Formula  Symmetry  Theory  Atomic volume [Å³ per atom]
La3MgPd2  P4/mmm  r2SCAN meta-GGA  27